With SOGGA, we obtain for CaCu2O3 in Pmmn an average DOS within approximately ±0.4 eV of the Fermi level of 0.283 states/eV per atom. With r²SCAN, we obtain for Zn substituting for Ti in beta-Ti3Au in Pm-3n (1 in 24) (remark: doubtful: the average over energy may be far from the value at the Fermi level itself, and can even change the other way) an average DOS within approximately ±0.4 eV of the Fermi level of 1.012 states/eV per atom. With HISS, we obtain for cadmium substituting for gold (CdAu) in Sr2AuGe3 in Fmmm (1 of 4 replaced) an average DOS within approximately ±0.4 eV of the Fermi level of 0.189 states/eV per atom. With PBEsol, we obtain for MgY2Sn9 in P4/mmm an average DOS within approximately ±0.4 eV of the Fermi level of 0.483 states/eV per atom. With PBEsol, we obtain for a neutral vacancy on the platinum sublattice (VPt) (10-fold site) in HfPtAl in P-62c (36 atoms per supercell) an average DOS within approximately ±0.4 eV of the Fermi level of 0.445 states/eV per atom. Calculations on phosphorus substituting for nitrogen (PN) (site 2 of 3) in ScHf5N5 in P-1 (1 of 15 replaced) with LDA yield an average DOS within approximately ±0.4 eV of the Fermi level of 0.337 states/eV per atom. With PBEsol, we obtain for W2SiGe3 in Amm2 an average DOS within approximately ±0.4 eV of the Fermi level of 0.370 states/eV per atom. With r2SCAN+D3(BJ), we obtain for bismuth substituting for tin (BiSn) (site 3 of 3) in Sr2MgPt2Sn3 in Cm (1 of 12 replaced) an average DOS within approximately ±0.4 eV of the Fermi level of 0.353 states/eV per atom. Calculations on Ba2MgRuO6 in Fm-3m with HSE06 (remark: not the ground state) yield an average DOS within approximately ±0.4 eV of the Fermi level of 0.296 states/eV per atom, a spin polarisation of the electronic states near the Fermi level of 99.64 % and a maximum site-projected spin moment of 1.276 μ_B. With HSE06, we obtain for aluminum substituting for gold (AlAu) in TiAu4 in I4/m (x_Al = 6.25%) (remark: doubtful: the average over energy may be far from the value at the Fermi level itself, and can even change the other way) an average DOS within approximately ±0.4 eV of the Fermi level of 0.488 states/eV per atom. With r²SCAN, we obtain for a neutral vacancy on the yttrium sublattice (VY) (site 1 of 2) in Y3TaPt12 in P4/mmm (32 atoms per supercell) an average DOS within approximately ±0.4 eV of the Fermi level of 0.582 states/eV per atom. Calculations on tantalum substituting for niobium (TaNb) (12-fold site) in Nb5Se4 in I4/m (1 of 15 replaced) with r²SCAN (remark: doubtful: the average over energy may be far from the value at the Fermi level itself, and can even change the other way) yield an average DOS within approximately ±0.4 eV of the Fermi level of 0.526 states/eV per atom.